DFT results

Formula & Symmetry & Case & Functional & Surface energy [J/m²] \\
\hline
Y$_{3}$AlSi$_{5}$ (21$\bar{3}$1) & P$\bar{6}$2m & - & PBEsol & 0.9 \\
MgPtH (1 0 1) & P4/mmm & - & r²SCAN & 1.0 \\
RbYTe$_{2}$ (10$\bar{1}$2) & P6$_{3}$/mmc & - & r²SCAN & 0.4 \\
Sb2TeS2 & R-3m & (0001) surface & r2SCAN+rVV10 & 0.1 \\